DFT results

We ran harmonic transition-state theory on RPBE//rev-vdW-DF2 on the reaction Ni(acac)2* → Ni(acac)* + acac* on Ni/Si-terminated NiSi(111) precovered with 2.6 Si per nm² (1.54 nm² cell, acac: acetylacetonate) (remark: DFT didn't follow the whole path; may be too fast, as any rise to the separated fragments isn't counted; the reactant is unbound in this method, so this means little) and found that its log10 of the forward rate coefficient in s⁻¹ at 200 °C is 13.0, its log10 of the forward rate coefficient in s⁻¹ at 300 °C is 13.1 and its log10 of the forward rate coefficient in s⁻¹ at 400 °C is 13.1.
When the reaction Ru(C2H5)Cp(CO)2* → Ru(CH3CH)Cp(CO)2* + H* on Ru(10-15) precovered with 11.8 H per nm² (1.69 nm² cell) is calculated with harmonic transition-state theory on r2SCAN+rVV10//rev-vdW-DF2 (remark: the same calculation in rev-vdW-DF2 missed its lab check on clean surfaces' barriers; may be too fast, as any rise to the separated fragments isn't counted), the log10 of the forward rate coefficient in s⁻¹ at 200 °C is 13.0, the log10 of the forward rate coefficient in s⁻¹ at 300 °C is 13.1, the log10 of the forward rate coefficient in s⁻¹ at 400 °C is 13.1 and the log10 of the reactive uptake coefficient at 300 °C, excluding site blocking by the layer is 0.0.
When (CH3)3CNH2* → CH3C(CH2)(CH3)NH2* + H* on Mo(110) already carrying 1.7 × 10¹⁴ C6H6/cm² (1.75 nm² of surface per periodic cell) is calculated with harmonic transition-state theory on rev-vdW-DF2 (remark: this method missed its lab check on clean surfaces' barriers; may be too fast, as any rise to the separated fragments isn't counted), the log10 of the forward rate coefficient in s⁻¹ at 200 °C is 7.6, the log10 of the forward rate coefficient in s⁻¹ at 300 °C is 8.4 and the log10 of the forward rate coefficient in s⁻¹ at 400 °C is 9.0.
We ran harmonic transition-state theory on optB88-vdW//rev-vdW-DF2 on the reaction W(CH2)(CH3)5* → W(CH3)5* + CH2* on W(110) (remark: the same calculation in rev-vdW-DF2 missed its lab check on barriers) and found that its log10 of the forward rate coefficient in s⁻¹ at 200 °C is 12.1, its log10 of the forward rate coefficient in s⁻¹ at 300 °C is 12.3 and its log10 of the forward rate coefficient in s⁻¹ at 400 °C is 12.4.
When the reaction Zr(CH3O)(MeCp)2(CH3)* → Zr(CH3O)(MeCp)2* + CH3* on Si-terminated ZrSi2(021) (axes c < a < b) is calculated with harmonic transition-state theory on RPBE//rev-vdW-DF2 (remark: only an estimate, as no saddle converged), the log10 of the forward rate coefficient in s⁻¹ at 200 °C is 13.0, the log10 of the forward rate coefficient in s⁻¹ at 300 °C is 13.1, the log10 of the forward rate coefficient in s⁻¹ at 400 °C is 13.1, the log10 of the reverse rate constant in s⁻¹ at 300 °C, per site at unit coverages is 9.3 and the base-10 logarithm of the reactive sticking coefficient at 300 °C is -7.5.
We ran harmonic transition-state theory on rev-vdW-DF2 on the reaction Ir(C2H4)2(acac)* → Ir(CH3C(O)CC(CH3)O)(C2H4)2* + H* on Ir(211) precovered with 7.7 NH per nm² (1.82 nm² cell, acac: acetylacetonate) (remark: this method missed its lab check on clean surfaces' barriers; the barrier may be far too high, as the path may not begin at the reactant's lowest pose; may be too fast, as any rise to the separated fragments isn't counted) and found that its log10 of the forward rate coefficient in s⁻¹ at 200 °C is -6.1, its log10 of the forward rate coefficient in s⁻¹ at 300 °C is -3.0, its log10 of the forward rate coefficient in s⁻¹ at 400 °C is -0.8 and its log10 of the reactive uptake coefficient at 300 °C, excluding site blocking by the layer is -9.3.
When CH3CH2I* → CH2CH2I* + H* on Rh(111) already carrying 3.0 × 10¹⁴ PF3/cm² (1.01 nm² of surface per periodic cell) is calculated with harmonic transition-state theory on r2SCAN+rVV10//rev-vdW-DF2 (remark: the same calculation in rev-vdW-DF2 missed its lab check on clean surfaces' barriers; the slab's lower magnetic state isn't used; further bonds break past the saddle), the log10 of the forward rate coefficient in s⁻¹ at 200 °C is 4.9, the log10 of the forward rate coefficient in s⁻¹ at 300 °C is 6.2 and the log10 of the forward rate coefficient in s⁻¹ at 400 °C is 7.2.
We ran harmonic transition-state theory on RPBE//rev-vdW-DF2 on the reaction TiF4* → TiF3* + F* on Al-terminated Al3Ti(110) precovered with 15.0 F per nm² (1.4 nm² cell) (remark: the surface itself rearranges; an adsorbed state may be short-lived; the layer has a lower arrangement that the search missed; the layer rearranges into a higher form than its reference, and a lower one may exist; may include a further rebuilding of the surface; a lower path, on which other bonds change too, may exist; only an estimate, as no saddle converged; may be too fast, as any rise to the separated fragments isn't counted; the reactant is unbound in this method, so this means little) and found that its log10 of the forward rate coefficient in s⁻¹ at 200 °C is -23.6, its log10 of the forward rate coefficient in s⁻¹ at 300 °C is -17.4 and its log10 of the forward rate coefficient in s⁻¹ at 400 °C is -13.1.
When SiClI3(a) → SiI3(a) + Cl(a) on CoSi2(110)-Co/Si is calculated with harmonic transition-state theory on RPBE//rev-vdW-DF2 (remark: a lower path, on which other bonds change too, may exist; the reactant is unbound in this method, so this means little), the log10 of the forward rate coefficient in s⁻¹ at 200 °C is 8.1, the log10 of the forward rate coefficient in s⁻¹ at 300 °C is 9.0 and the log10 of the forward rate coefficient in s⁻¹ at 400 °C is 9.6.
When H loss from SiH3CH3* to give SiH2CH3* and H* on the Si-terminated (10-11) facet of hexagonal-phase MoSi2 is calculated with harmonic transition-state theory on rev-vdW-DF2 (remark: this method missed its lab check on barriers), the log10 of the forward rate coefficient in s⁻¹ at 200 °C is 7.1, the log10 of the forward rate coefficient in s⁻¹ at 300 °C is 7.9, the log10 of the forward rate coefficient in s⁻¹ at 400 °C is 8.4, the log10 of the reverse rate constant in s⁻¹ at 300 °C, per site at unit coverages is 0.5 and the base-10 logarithm of the reactive sticking coefficient at 300 °C is -4.2.
We ran harmonic transition-state theory on RPBE//rev-vdW-DF2 on CH3CCH3_ads → CH3CCH2_ads + H_ads on aluminum-terminated NiAl(100) and found that its log10 of the forward rate coefficient in s⁻¹ at 200 °C is 3.2, its log10 of the forward rate coefficient in s⁻¹ at 300 °C is 5.0, its log10 of the forward rate coefficient in s⁻¹ at 400 °C is 6.2 and its log10 of the reverse rate constant in s⁻¹ at 300 °C, per site at unit coverages is 1.9.
We ran harmonic transition-state theory on rev-vdW-DF2 on CH3CH* → CH3* + CH* on the Al/Cu-terminated η2-CuAl(001) surface, indexed with b < c < a (remark: this method missed its lab check on barriers) and found that its log10 of the forward rate coefficient in s⁻¹ at 200 °C is -8.3, its log10 of the forward rate coefficient in s⁻¹ at 300 °C is -4.5, its log10 of the forward rate coefficient in s⁻¹ at 400 °C is -1.9 and its log10 of the reverse rate constant in s⁻¹ at 300 °C, per site at unit coverages is -6.1.
When the reaction AlI3* → AlI2* + I* on Al/Ir-terminated IrAl(110) precovered with 2.9 CH2CHCH2 per nm² (1.02 nm² cell) is calculated with harmonic transition-state theory on rev-vdW-DF2 (remark: this method missed its lab check on clean surfaces' barriers; the saddle has no imaginary mode on a rigid slab; may be too fast, as any rise to the separated fragments isn't counted), the log10 of the forward rate coefficient in s⁻¹ at 200 °C is 10.0, the log10 of the forward rate coefficient in s⁻¹ at 300 °C is 10.5, the log10 of the forward rate coefficient in s⁻¹ at 400 °C is 10.8 and the log10 of the reactive uptake coefficient at 300 °C, excluding site blocking by the layer is 0.0.
We ran harmonic transition-state theory on RPBE//rev-vdW-DF2 on the reaction Pt(CH3)2(CO)2* → Pt(CH2)(CH3)(CO)2* + H* on Si-terminated PtSi(011) (axes b < a < c) precovered with 17.7 Pt per nm² (1.58 nm² cell) (remark: an adsorbed state may be short-lived; it may split as it lands; the surface itself rearranges; only an estimate, as no saddle converged; may be too fast, as any rise to the separated fragments isn't counted) and found that its log10 of the forward rate coefficient in s⁻¹ at 200 °C is 7.6, its log10 of the forward rate coefficient in s⁻¹ at 300 °C is 8.4 and its log10 of the forward rate coefficient in s⁻¹ at 400 °C is 9.1.
When CH3CH2CH3_ads → CH3CH2CH2_ads + H_ads on silicon-terminated Mo5Si3(110) is calculated with harmonic transition-state theory on r2SCAN+rVV10//rev-vdW-DF2 (remark: the same calculation in rev-vdW-DF2 missed its lab check on barriers), the log10 of the forward rate coefficient in s⁻¹ at 200 °C is 2.0, the log10 of the forward rate coefficient in s⁻¹ at 300 °C is 3.6, the log10 of the forward rate coefficient in s⁻¹ at 400 °C is 4.8, the log10 of the reverse rate constant in s⁻¹ at 300 °C, per site at unit coverages is 1.5 and the base-10 logarithm of the reactive sticking coefficient at 300 °C is -8.6.
When the step in which adsorbed Al(CH3)3 and adsorbed RuF5 react to give adsorbed Al(CH3)3F and adsorbed RuF4 on Al/Ru-terminated RuAl(110) is calculated with harmonic transition-state theory on RPBE//rev-vdW-DF2 (remark: only an estimate, as no saddle converged), the log10(kf/s⁻¹) at 200 °C, per site at unit coverages is 0.8, the log10(kf/s⁻¹) at 300 °C, per site at unit coverages is 2.7 and the log10(kf/s⁻¹) at 400 °C, per site at unit coverages is 4.0.
We ran harmonic transition-state theory on RPBE//rev-vdW-DF2 on the surface reaction CCHCHC_ads → CHCHC_ads + C_ads at the Al-terminated (10-11) surface of Ni2Al3 and found that its log10 of the forward rate coefficient in s⁻¹ at 200 °C is -2.8, its log10 of the forward rate coefficient in s⁻¹ at 300 °C is 0.0, its log10 of the forward rate coefficient in s⁻¹ at 400 °C is 1.9 and its log10 of the reverse rate constant in s⁻¹ at 300 °C, per site at unit coverages is -4.3.
When SiF2I(a) → SiFI(a) + F(a) on Ti5Si3(0001)-Si/Ti is calculated with harmonic transition-state theory on r2SCAN+rVV10//rev-vdW-DF2 (remark: the same calculation in rev-vdW-DF2 missed its lab check on barriers; run without spin, with rev-vdW-DF2's change with spin added; the program warned about an electronic state; the barrier may be too low, as DFT didn't follow the whole path), the log10 of the forward rate coefficient in s⁻¹ at 200 °C is 6.1, the log10 of the forward rate coefficient in s⁻¹ at 300 °C is 7.3, the log10 of the forward rate coefficient in s⁻¹ at 400 °C is 8.1 and the log10 of the reverse rate constant in s⁻¹ at 300 °C, per site at unit coverages is -1.8.
When the reaction SiCl4* → SiCl3* + Cl* on Si-terminated NbSi2(10-12) precovered with 16.3 F per nm² (1.53 nm² cell) is calculated with harmonic transition-state theory on r2SCAN+rVV10//rev-vdW-DF2 (remark: the same calculation in rev-vdW-DF2 missed its lab check on clean surfaces' barriers; the surface itself rearranges; the layer rearranges into a lower form than its reference; the layer has a lower arrangement that the search missed; the barrier may be too high, as the path starts above the reactants' lowest state; counts from the reactant's rearranged layer; the top may be too high, as its layer is in a higher form than the reactant's; may include a further rebuilding of the surface; may be too fast, as any rise to the separated fragments isn't counted), the log10 of the forward rate coefficient in s⁻¹ at 200 °C is -26.0, the log10 of the forward rate coefficient in s⁻¹ at 300 °C is -19.5 and the log10 of the forward rate coefficient in s⁻¹ at 400 °C is -14.9.
We ran harmonic transition-state theory on RPBE//rev-vdW-DF2 on the reaction ZrI2* + H* → ZrI* + HI* on Al-terminated D023-ZrAl3(110) (remark: the path's real top is probably higher; only an estimate, as no saddle converged) and found that its log10(kf/s⁻¹) at 200 °C, per site at unit coverages is -5.5, its log10(kf/s⁻¹) at 300 °C, per site at unit coverages is -2.1, its log10(kf/s⁻¹) at 400 °C, per site at unit coverages is 0.2 and its log10 of the reverse rate constant in s⁻¹ at 300 °C, per site at unit coverages is 12.7.
We ran harmonic transition-state theory on RPBE//rev-vdW-DF2 on the WO2Cl2* → WO2Cl* + Cl* step on Si-terminated t-WSi2(112) at a N(CH3)2 precoverage of 4.0 nm⁻² (1.24 nm² of surface per periodic cell) (remark: the surface itself rearranges; the layer rearranges into a higher form than its reference, and a lower one may exist; the saddle has no imaginary mode on a rigid slab; may be too fast, as any rise to the separated fragments isn't counted; the reactant is unbound in this method, so this means little) and found that its log10 of the forward rate coefficient in s⁻¹ at 200 °C is 6.0, its log10 of the forward rate coefficient in s⁻¹ at 300 °C is 7.1 and its log10 of the forward rate coefficient in s⁻¹ at 400 °C is 7.9.
When the reaction AlCl3* → AlCl2* + Cl* on Al-terminated θ-CuAl2(001) precovered with 6.8 I per nm² (1.46 nm² cell) is calculated with harmonic transition-state theory on RPBE//rev-vdW-DF2 (remark: the surface itself rearranges; the saddle has no imaginary mode on a rigid slab; the layer rearranges into a higher form than its reference, and a lower one may exist; may be too fast, as any rise to the separated fragments isn't counted), the log10 of the forward rate coefficient in s⁻¹ at 200 °C is -8.6, the log10 of the forward rate coefficient in s⁻¹ at 300 °C is -5.1 and the log10 of the forward rate coefficient in s⁻¹ at 400 °C is -2.6.
We ran harmonic transition-state theory on optB88-vdW//rev-vdW-DF2 on the splitting of surface-bound Ta(CH3)3Cl2 into adsorbed Ta(CH2)(CH3)2Cl2 and one hydrogen adatom on the silicon-terminated (10-12) face of TaSi2 precovered with 7.9 chlorine atoms per square nanometer (1.53 nm² of surface per periodic cell) (remark: the same calculation in rev-vdW-DF2 missed its lab check on clean surfaces' barriers; the surface itself rearranges; the layer rearranges into a lower form than its reference; counts from the reactant's rearranged layer; the top may be too high, as its layer is in a higher form than the reactant's; may include a further rebuilding of the surface; may be too fast, as any rise to the separated fragments isn't counted) and found that its log10 of the forward rate coefficient in s⁻¹ at 200 °C is -12.0, its log10 of the forward rate coefficient in s⁻¹ at 300 °C is -7.9 and its log10 of the forward rate coefficient in s⁻¹ at 400 °C is -5.0.
We ran harmonic transition-state theory on r2SCAN+rVV10//rev-vdW-DF2 on H2* dissociation to 2 H* on CoAl(110) (Al/Co termination, 7.7 CH3/nm² precoverage) (0.91 nm² of surface per periodic cell) (remark: the same calculation in rev-vdW-DF2 missed its lab check on clean surfaces' barriers; it may split as it lands; the slab's lower magnetic state isn't used) and found that its log10 of the forward rate coefficient in s⁻¹ at 200 °C is -1.3, its log10 of the forward rate coefficient in s⁻¹ at 300 °C is 0.7 and its log10 of the forward rate coefficient in s⁻¹ at 400 °C is 2.0.
When the reaction Ti(N(CH3)2)3(Cp)* → Ti(N(CH3)2)3* + (Cp)* on Si-terminated C54-TiSi2(111) precovered with 8.8 Si per nm² (1.82 nm² of surface per periodic cell) is calculated with harmonic transition-state theory on r2SCAN+rVV10//rev-vdW-DF2 (remark: the same calculation in rev-vdW-DF2 missed its lab check on clean surfaces' barriers; the search may have missed a lower arrangement of the layer; may be too fast, as any rise to the separated fragments isn't counted), the log10 of the forward rate coefficient in s⁻¹ at 200 °C is -1.6, the log10 of the forward rate coefficient in s⁻¹ at 300 °C is 1.2, the log10 of the forward rate coefficient in s⁻¹ at 400 °C is 3.1 and the base-10 logarithm of the reactive sticking coefficient at 300 °C is -6.0.
When the reaction Hf(NH2)(Cp)* → Hf(Cp)* + NH2* on Hf/N-terminated HfN(100) is calculated with harmonic transition-state theory on optB88-vdW//rev-vdW-DF2 (remark: the same calculation in rev-vdW-DF2 missed its lab check on barriers), the log10 of the forward rate coefficient in s⁻¹ at 200 °C is -2.3, the log10 of the forward rate coefficient in s⁻¹ at 300 °C is 0.3, the log10 of the forward rate coefficient in s⁻¹ at 400 °C is 2.2 and the log10 of the reverse rate constant in s⁻¹ at 300 °C, per site at unit coverages is 10.7.